Computed values

monoclinic HfMo₂N₆W₃ (C2/m, #12); SevenNet-0 (machine-learned potential); formation energy per atom: -0.56 eV per atom
tetragonal PbSeSnTe (P4/mmm, #123), -1% [110] uniaxial strain; DFT-PBEsol; length of lattice vector a: 4.385 Å; c lattice constant: 6.203 Å; ρ: 7.415 g/cm³; average nearest-neighbour interatomic distance: 3.084 Å; minimum first-shell coordination distance d_min of Pb: 3.084 Å; d_max from Pb to its first coordination shell: 3.117 Å
orthorhombic O₅Ta₂ (Cmmm, #65), +3% [100] uniaxial strain; DFT-r2SCAN; hole effective mass (harmonic mean over directions): 2.191 mₑ; strain energy per atom: 10.30 meV/atom; uniaxial stress σ (positive in tension): 8.008 GPa
hexagonal ordered W₀.₅Mo₀.₅S₂ (P6̄m2, #187), +2% (0001) biaxial strain, out-of-plane dimension fixed; PET-OMat-S+D3(BJ) (machine-learned potential); strain energy per atom: 11.53 meV/atom; mean in-plane stress σ∥ (positive = tensile): 5.124 GPa
rhombohedral GaO₃Sc (R32, #155); GW (G0W0 from PBE); computed VBM–CBM gap: 5.72 eV
orthorhombic KLaO₆Ti₂ (Amm2, #38), (001) biaxial strain, ε = +0.5%; PET-OMAD-S (machine-learned potential) (remark: without LO-TO splitting); highest-frequency Γ mode without LO–TO splitting: 698 1/cm
CuAu-ordered In₀.₅Ga₀.₅Sb, (001) biaxial strain, ε = +2%; DFT-PBEsol; computed VBM–CBM gap: 0.00 eV; vs measured: unstrained In0.5Ga0.5Sb (alloy, F-43m): band gap 0.43 eV
tetragonal Nd₂O₄Zn (I4/mmm, #139); DFT-PBEsol; magnetic moment: 0.86 μ_B/atom